Simulation summary

r²SCAN gives La2O in P4/mmm a differential Raman cross section per unit volume of the strongest line of 0 ×10⁻⁹ per cm per sr and a total Raman efficiency S_tot of 0 ×10⁻⁹ per cm per sr. r²SCAN with spin–orbit coupling predicts that AlTaS4 in P2/m (remark: The undoped crystal's own electrons and holes change the coefficient by 10 μV/K or more up to 10¹⁸ per cm³ at 300 K, up to 10²⁰ at 600 K and up to 10²⁰ at 900 K, and the second set's often at heavier doping and lower temperature too. Those values, of which some even have their sign reversed, hang on the gap, and on giving electrons and holes the same relaxation time. r2SCAN usually makes a gap too narrow. HSE06 gives these bands a gap of 0.55 eV) has a Seebeck coefficient at zero doping and T = 300 K of -170 μV K⁻¹, a Seebeck coefficient at zero doping and T = 600 K of -120 μV K⁻¹ and a Seebeck coefficient at zero doping and T = 900 K of -87 μV K⁻¹. r²SCAN with spin–orbit coupling gives holes in BaCuScTe3 in Cmcm (remark: The undoped crystal's own electrons and holes change the coefficient by 10 μV/K or more up to 10¹⁹ per cm³ at 600 K and up to 10¹⁹ at 900 K, and the second set's often at heavier doping and lower temperature too. Those values hang on the gap, and on giving electrons and holes the same relaxation time. r2SCAN usually makes a gap too narrow. HSE06 gives these bands a gap of 0.60 eV) a maximum power factor divided by relaxation time at 300 K with a Seebeck coefficient magnitude of at least 100 μV/K of 2.4 ×10¹⁰ W/(m K² s) and a maximum power factor divided by relaxation time at 600 K with a Seebeck coefficient magnitude of at least 100 μV/K of 11 ×10¹⁰ W/(m K² s). r²SCAN with spin–orbit coupling gives holes in SnP3O9 in P312, no. 149 (remark: The holes are so heavy that they may hop rather than move in bands, which the calculation assumes) a Seebeck coefficient (1e+18 cm⁻³ doping, 600 K) of 731 μV K⁻¹, a Seebeck coefficient (1e+19 cm⁻³ doping, 600 K) of 533 μV K⁻¹, a Seebeck coefficient (1e+20 cm⁻³ doping, 600 K) of 333 μV K⁻¹ and a Seebeck coefficient (1e+21 cm⁻³ doping, 600 K) of 116 μV K⁻¹. r²SCAN predicts that Li2ZnGeO4 in Pmn21 has a frequency of the strongest IR mode of 440 cm^-1, a maximum IR mode intensity of 624 km/mol, a total integrated IR intensity of 3874 km/mol and a highest polar LO phonon frequency of 803 cm^-1. r²SCAN with spin–orbit coupling predicts that electrons in CaGa2P2 in P63/mmc (remark: The undoped crystal's own electrons and holes change the coefficient by 10 μV/K or more up to 10¹⁸ per cm³ at 600 K and up to 10¹⁹ at 900 K, and the second set's often at heavier doping and lower temperature too. Those values hang on the gap, and on giving electrons and holes the same relaxation time. r2SCAN usually makes a gap too narrow. HSE06 gives these bands a gap of 0.76 eV) has a (S²σ/τ)_max at T = 300 K of 24 ×10¹⁰ W/(m K² s), a (S²σ/τ)_max at T = 600 K of 60 ×10¹⁰ W/(m K² s) and a (S²σ/τ)_max at T = 900 K of 100 ×10¹⁰ W/(m K² s). r²SCAN+U predicts that BiMg2FeO6 in R3 (at 600 K) has a lattice thermal conductivity of 4.1 W m⁻¹ K⁻¹, a phonon thermal conductivity of the isotopically pure crystal of 4.1 W m⁻¹ K⁻¹, a phonon thermal conductivity for a grain size of 100 nm of 2.8 W m⁻¹ K⁻¹, a thermal diffusivity α (lattice only) of 1.2 mm²/s, a heat capacity at constant volume (Cv) of 3.47 MJ/(m³ K) and a Cv-weighted anharmonic phonon linewidth as % of frequency of 3.3. r²SCAN predicts that ZrAl4C4 in P-3m1, no. 164 has an E_form of -0.39 eV/atom.